First-principles data

Q: What does r²SCAN+SOC give for a strontium substitutional on barium (Sr_Ba) in AuBaMg (P6̄m2, no. 187) (substituted fraction x = 1/8)?
A: The substitution energy is -0.05 eV.

Q: What does r²SCAN give for Cd substituting for Ga in a sheet of BiSb2GaSe6 (1 in 4) (remark: doubtful: it includes the strain energy of another functional's geometry)?
A: The substitution energy is 0.11 eV.

Task: estimate the PBEsol result for a selenium substitutional on arsenic (Se_As) in As₂Ga₃InP₂ (Amm2, no. 38) (substituted fraction x = 1/8).
Answer: substitution energy 0.23 eV

Q: What does SCAN+rVV10 give for an indium substitutional on vanadium (In_V) (site 2 of 2) in S₈SnTaV₂ (P2/m, no. 10) (substituted fraction x = 1/4) (remark: doubtful: it includes the strain energy of another functional's geometry)?
A: The substitution energy is 1.95 eV.

Task: estimate the r²SCAN+rVV10 result for a tellurium substitutional on selenium (Te_Se) (next to 1 In) in InSe₃Y (P3m1, no. 156) (substituted fraction x = 1/27).
Answer: substitution energy 0.86 eV

Q: What does PBEsol give for an antimony substitutional on silver (Sb_Ag) (site 1 of 2) in Ag₃PSe₄ (Pmn2₁, no. 31) (substituted fraction x = 1/12)?
A: The substitution energy is 0.37 eV.

Task: estimate the r²SCAN+rVV10 result for a tin substitutional on aluminum (Sn_Al) in AgAlS₂ (P3m1, no. 156) (substituted fraction x = 1/9).
Answer: substitution energy 2.79 eV

Task: estimate the r²SCAN result for Se substituting for B in Co20Al3B6 (Fm-3m) (1 in 6).
Answer: substitution energy 2.17 eV

Task: estimate the LDA result for a tin substitutional on indium (Sn_In) in Ag₂InMg₈ (Imm2, no. 44) (substituted fraction x = 1/4) (remark: doubtful: it includes the strain energy of another functional's geometry).
Answer: substitution energy -0.01 eV

Q: What does HSE06+D3(BJ) give for In substituting for Ta (site 1 of 2) in 4Hb-TaSe2 (P63/mmc) (1 in 16) (remark: doubtful: the cells may differ in a second way, such as a distortion that only some of them made, so their differences needn't come from the stated change)?
A: The substitution energy is 2.29 eV.

Q: What does WC give for a strontium substitutional on lanthanum (Sr_La) in orthorhombic LaLuO₃ (substituted fraction x = 1/8) (remark: doubtful: it includes the strain energy of another functional's geometry)?
A: The substitution energy is 3.10 eV.

Q: What does r²SCAN give for a gold substitutional on niobium (Au_Nb) (5-fold site) in gamma-N₃Nb₄ (substituted fraction x = 1/20)?
A: The substitution energy is 3.48 eV.

Q: What does r²SCAN+SOC give for P substituting for Se (site 1 of 5) in Pt4SSe5Te2 (P3m1) (1 in 15) (remark: doubtful: it includes the strain energy of another functional's geometry)?
A: The substitution energy is 0.28 eV.

Q: What does HSE06+D3(BJ) give for a zirconium substitutional on niobium (Zr_Nb) (site 2 of 2) in Nb₂PtS₈Ti (P3m1, no. 156) (substituted fraction x = 1/8)?
A: The substitution energy is -1.62 eV.

Q: What does PBEsol give for a cadmium substitutional on titanium (Cd_Ti) in CoSiTi (P6̄2m, no. 189) (substituted fraction x = 1/9)?
A: The substitution energy is 2.88 eV.

Task: estimate the r²SCAN result for Zn substituting for Ga (site 1 of 2) in SrGa4O7 (C2/c) (1 in 8).
Answer: substitution energy 3.28 eV